Calculated properties

Sn3InNi2 (space group Pn-3m) | PBEsol | E_f: -0.24 eV atom⁻¹
SnNi5Mg (space group P4/mmm) | rVV10 | density of electronic states g(E) within roughly 0.2 eV on either side of the Fermi level: 1.278 states/eV per atom | arithmetic mean of the Voigt and Reuss shear moduli: 41.86 GPa | Young's modulus (Voigt–Reuss–Hill average): 113.0 GPa | c11: 143.3 GPa | c12: 120.3 GPa | c13: 104.2 GPa
SnGe3Pb6 (space group I-4m2) | PET-OMAD-S (machine-learned potential) | lowest zone-center optical phonon frequency (negative if imaginary): 16.69 cm-1
MnGaAl2 (space group I4/mmm) | LDA | calculated Eg: 0.00 eV
Ta5Sb (space group Cmmm) | WC | density of electronic states g(E) within roughly 0.2 eV on either side of the Fermi level: 0.752 states/eV per atom
NiRu2Nb (space group P4/mmm) | SevenNet-0 (machine-learned potential) | c44: 19.96 GPa | ν_VRH: 0.436 | longitudinal acoustic velocity (polycrystalline average): 5.107 km s⁻¹ | polycrystalline transverse sound velocity: 1.718 km s⁻¹ | elastic Debye temperature θD: 240.5 K
AlCoRuV (space group P4mm) | HSE06 | density of electronic states g(E) within roughly 0.2 eV on either side of the Fermi level: 0.193 states/eV per atom | spin polarisation of the electronic states near the Fermi level: 72.71 % | largest local spin magnetic moment μ_spin: 1.461 μ_B
C5H9NSe3S (space group P1) | PBEsol+D3(BJ) | electron band mass: 1.19 m0